{"compound": "near-interface O vacancy in the nitrided SiO2/4H-SiC system on the polar (0001) and (000-1) faces", "system": "2.3 Å into the amorphous SiO2 from interface 2, the C face, (000-1), of 4H-SiC against nitrided SiO2, at a site bonded to 2 Si", "method": "HISS", "remark": "one site in one model; a metastable level in HSE06; the same calculation in HSE06 missed its lab check", "transition level above valence band of 4H-SiC (+1/0) [eV]": 1.10}